Simulation summary

* porous OSG (SiCOH) network of composition Si27C18O45H54 with three Si atoms for every two methyl groups, reaction Si-CH3 + HBr → Si-Br + CH4 of one molecule with one Si-CH3 bond, for one representative 1.84 Å Si–C bond, attacked Si coordinated by 3 O and 1 C, leaving C by 3 H and 1 Si, at 110°, 110° and 112° to the breaking bond: r²SCAN+rVV10 (remark: this method missed its lab check on reaction energies; the glass is a bond-switching model) reaction energy (from the free gas and the empty glass, with the by-product removed to the gas, negative if favourable) -0.97 eV
* hydroxylated α-Al2O3(0001), with 15.3 bridging OH per nm², reaction O-H* + (O)2TiCl2* → (O)3TiCl* + HCl (later ligand exchange; following O-H* + TiCl4 → O-TiCl3* + HCl and then O-H* + O-TiCl3* → (O)2TiCl2* + HCl; the grafted Ti is bonded to two O and one OH of the surface), 1.37 nm² cell: HSE06-D3(BJ)//r²SCAN+rVV10 (remark: not checked against measurements) reaction energy (to the separated products) 1.09 eV
* Al(CH3)2BrCl* → Al(CH3)2Br* + Cl* on the Al-terminated D0₂₃ ZrAl3(110) surface: rev-vdW-DF2 (remark: this method puts whole depositions too far uphill) reaction energy (each species adsorbed separately) -0.44 eV
* amorphous phase of InGaZnO4, reaction Zn-O + CH3OH → Zn-OCH3 + H-O of one molecule with one Zn-O bond, attack on Zn with 4 O ligands, at one bond of length 1.97 Å selected for a low TS, leaving O attached to 2 Zn and 2 In at 84°, 113° and 166° relative to the bond: rev-vdW-DF2 on r²SCAN+rVV10 geometries (remark: the same calculation in r2SCAN+rVV10 missed its lab check on reaction energies; a learned potential made the glass; other bonds change too; the search is unsure in glasses with a metal) reaction energy (from the free gas and the empty glass, negative if favourable) 0.91 eV
* reaction SiH3CH3* → SiH2CH3* + H* on Si-terminated PtSi(011) (axes b < a < c) precovered with 7.6 F per nm², A = 1.58 nm²: RPBE//rev-vdW-DF2 (remark: not checked against measurements; the surface itself rearranges; the layer rearranges into a lower form than its reference; it may split as it lands; an adsorbed state may be short-lived; the layer has a lower arrangement that the search missed; may include a further rebuilding of the surface) reaction energy (each species adsorbed separately) 0.27 eV
* reaction Al(acac)I* → Al(acac)* + I* on Al-terminated NiAl(100), acac: acetylacetonate: RPBE//rev-vdW-DF2 (remark: this method puts whole depositions too far uphill) reaction energy (each species adsorbed separately) 0.25 eV
* amorphous phase of GeS2, reaction Ge-S + NH3 → Ge-NH2 + H-S of one molecule with one Ge-S bond, averaged over 3 representative bonds: r²SCAN+rVV10 (remark: this method missed its lab check on reaction energies; a learned potential made the glass) reaction energy (from the free gas and the empty glass, negative if favourable) 0.59 eV
* reaction of adsorbed AlH3 with adsorbed CuI to form adsorbed AlH3I and an adsorbed copper atom on Al/Cu-terminated η2-CuAl(001), with cell axes ordered b < c < a: RPBE//rev-vdW-DF2 (remark: this method puts whole depositions too far uphill) reaction energy (each species adsorbed separately) 0.21 eV
* surface reaction N2H4(ads) → 2 NH2(ads) on Rh(211) with NH preadsorbed at a coverage of 9.4 nm⁻², A = 1.07 nm²: RPBE//rev-vdW-DF2 (remark: not checked against measurements) reaction energy (each species adsorbed separately) -0.94 eV
* hydroxylated bixbyite In2O3(111), OH_br density = 3.4 nm⁻² (br = bridging), reaction O-H* + O-GaEt2* → (O)2GaEt* + C2H6 (later ligand exchange; following O-H* + GaEt3 → O-GaEt2* + C2H6; the grafted Ga is bonded to one O and one OH of the surface), surface supercell of 1.78 nm²: rev-vdW-DF2//r²SCAN+rVV10 (remark: not checked against measurements) reaction energy (to the separated products) 0.58 eV, reaction energy (to the separated products, at the best site found) 0.25 eV, reaction energy (to the adsorbed products, before desorption) 0.33 eV, desorption energy of the gaseous product 0.26 eV
* surface reaction SiF2_ads → SiF_ads + F_ads on single-crystal Ir(100): optB88-vdW//rev-vdW-DF2 (remark: not checked against measurements) reaction energy (each species adsorbed separately) 0.40 eV
* amorphous phase of HfAl2O5, reaction Hf-O + H2 → Hf-H + H-O of one molecule with one Hf-O bond, for one 1.93 Å Hf–O bond chosen for its low-energy transition state, attacked Hf coordinated by 7 O, leaving O by 2 Hf, Hf–O–Hf angle 150°: r²SCAN on r²SCAN+rVV10 geometries (remark: the same calculation in r2SCAN+rVV10 missed its lab check on reaction energies; a learned potential made the glass; the search is unsure in glasses with a metal; the attacked bond doesn't fully break) reaction energy (from the free gas and the empty glass, negative if favourable) 1.29 eV
* clean ZrN(100) surface, etch step ClF3(g) → Cl (on 1 Zr) + 3 F (each on 1 Zr) (ClF3 breaking its Cl-F bond), cell area 1.36 nm²: RPBE//r²SCAN+rVV10 (remark: not checked against measurements) reaction energy (from the separated reactants to the product) -14.45 eV
* borophosphosilicate glass with three B and two P to 14 Si (modelled as Si28B6P4O75), reaction Si-O + HBr → Si-Br + H-O of one molecule with one Si-O bond, at one 1.61 Å bond picked as typical, with the attacked Si bonded to 4 O, and the leaving O to 2 Si at an angle of 150° to the bond: r²SCAN+rVV10 (remark: this method missed its lab check on reaction energies; the glass is a bond-switching model) reaction energy (from the free gas and the empty glass, negative if favourable) 1.14 eV
* amorphous phase of HfO2, reaction Hf-O + H2S → Hf-SH + H-O of one molecule with one Hf-O bond, one typical site with d(Hf–O) = 2.28 Å, CN(attacked Hf) = 8 O, CN(leaving O) = 4 Hf, ∠Hf–O–Hf = 90°, 97° and 100° to this bond: r²SCAN+rVV10 (remark: this method missed its lab check on reaction energies; a learned potential made the glass; other bonds change too; the search is unsure in glasses with a metal; the molecule falls apart with no barrier; includes a lasting rearrangement of the glass) reaction energy (from the free gas and the empty glass, negative if favourable) 4.38 eV
* amorphous phase of WO3, reaction W-O + HCl → W-Cl + H-O of one molecule with one W-O bond, at a typical 1.69 Å W–O bond, attacked W bonded to 5 O, leaving O bonded to 1 W: PBE0-D3(BJ) on r²SCAN+rVV10 geometries (remark: the same calculation in r2SCAN+rVV10 missed its lab check on reaction energies; a learned potential made the glass; its cells are open ones, with large voids; the search is unsure in glasses with a metal; the attacked bond doesn't fully break) reaction energy (from the free gas and the empty glass, negative if favourable) 0.02 eV
* HI* → H* + I* on PF3-precovered Mo(110) (3.6 PF3/nm²), A = 1.12 nm²: rev-vdW-DF2 (remark: not checked against measurements) reaction energy (each species adsorbed separately) -2.39 eV
* the reaction AlCl2* + NiCl2* → AlCl3* + NiCl* on Al-terminated Ni2Al3(10-11): rev-vdW-DF2 (remark: this method puts whole depositions too far uphill) reaction energy (each species adsorbed separately) -0.35 eV
* the reaction CH2C* → CH2* + C* on Al/Co-terminated CoAl(110): rev-vdW-DF2 (remark: not checked against measurements) reaction energy (each species adsorbed separately) 0.55 eV
* reaction Ni(Me-amd)* → Ni* + Me-amd* on Si-terminated NiSi2(111) precovered with 15.6 Ni per nm², 1.15 nm² cell, Me-amd: N,N'-dimethylacetamidinate: rev-vdW-DF2 (remark: this method puts whole depositions too far uphill) reaction energy (each species adsorbed separately) 0.22 eV
* bare In0.5Ga0.5As(110), etch step (*As)(*Cl)GaCl2 → the surface without it + GaCl3(g) (GaCl3 leaving; once the site has reacted with 3 Cl2), 1.46 nm² cell: HSE06-D3(BJ)//r²SCAN+rVV10 (remark: not checked against measurements; the alloy is an ordered stand-in) reaction energy (to the separated products) 1.35 eV
* reaction Co(tmeda)(CH3)Cl* → Co(tmeda)Cl* + CH3* on Co(0001), tmeda: tetramethylethylenediamine: RPBE//rev-vdW-DF2 (remark: this method puts whole depositions too far uphill; a pose with a barely broken bond is lower) reaction energy (each species adsorbed separately) -0.80 eV
* the reaction cyclo[CH(SiCl2)CHCHCHCH]* → (Cp)* + SiCl2* on Mo/Si-terminated tetragonal MoSi2(110): rev-vdW-DF2 (remark: not checked against measurements) reaction energy (each species adsorbed separately) 0.55 eV
* I elimination from adsorbed SiICH3 to adsorbed SiCH3 on Si-terminated ZrSi2(021) (lattice axes c < a < b): rev-vdW-DF2 (remark: not checked against measurements) reaction energy (each species adsorbed separately) -0.92 eV